Computed values

Q: What does transition-state theory on rev-vdW-DF2//r2SCAN+rVV10 give for the reaction [C5H13O2Si]* + MoCl5 → Cl* + [C5H13O2Si]MoCl4* at a full inhibitor layer of trimethoxy(propyl)silane (bound by Si(nPr)(OMe)3 + H* → SiC5H13O2* + CH4O; 2.5 per nm²) on a-HfO2 (6.7 OH/nm²) (1.19 nm² surface unit cell, gas-phase pressure of 10 Pa) (remark: not checked against measurements; an unconfirmed saddle; one patch of a glass that a learned potential made; with estimated vibrations)?
A: The log10 k_fwd (k_fwd in s⁻¹, adsorbed reactant) at 400 °C is 0.7.